DFT results

With r²SCAN, we obtain for a 2D sheet of Ge2Sb2Se5 in P-3m1 (1 layer) (remark: doubtful: it includes the strain energy of another functional's geometry) a formation energy of -0.2 eV/atom. With GGA-PBEsol, we obtain for YAl4N5 in I4/m a formation energy of -1.3 eV/atom. Calculations on Si2GeC in Pm with r²SCAN (remark: doubtful: it includes the strain energy of another functional's geometry) yield a formation energy of 0.3 eV/atom. With DFT-LDA, we obtain for Hf3Co2RuB3 in Amm2 a formation energy of -0.8 eV/atom. With r²SCAN, we obtain for AlInO3 in R3c a formation energy of -2.6 eV/atom. Calculations on Sc3CuAu2Si3 in Amm2 with PET-OMAD-S (machine-learned potential) yield a formation energy of -0.8 eV/atom. With DFT-LDA, we obtain for beta-Ga2O3 in C2/m (remark: doubtful: it includes the strain energy of another functional's geometry) a formation energy of -2.1 eV/atom. Measurements on Ga2O3 (C2/m) find a formation enthalpy of -1080 kJ/mol (298 K). With rSCAN, we obtain for NbMo3Se8 in Pmm2 (remark: doubtful: it includes the strain energy of another functional's geometry) a formation energy of -0.8 eV/atom. Calculations on ordered Be5Hf0.5Zr0.5 in P6/mmm with PET-OMAD-S (machine-learned potential) yield a formation energy of -0.2 eV/atom. With MACE-MPA-0+D3(BJ) (machine-learned potential), we obtain for LaYO2I2 in Imma a formation energy of -3.1 eV/atom. Calculations on Zn3CdTeSe2S in Cm with PBE+D3 (remark: doubtful: it includes the strain energy of another functional's geometry) yield a formation energy of -0.6 eV/atom. Calculations on CuInSn2O6 in R3 with MACE-MPA-0 (machine-learned potential) yield a formation energy of -1.5 eV/atom. Calculations on InGa2AlAs2N2 in Cm with r²SCAN yield a formation energy of -0.3 eV/atom. With GGA-PBE, we obtain for Ta2Se5 in Pmmn (remark: doubtful: it includes the strain energy of another functional's geometry) a formation energy of -0.4 eV/atom. Calculations on Na2GeTeO6 in R3 with MACE-MPA-0 (machine-learned potential) yield a formation energy of -1.7 eV/atom. Calculations on CrB4 in Immm with SevenNet-l3i5 (machine-learned potential) yield a formation energy of -0.3 eV/atom.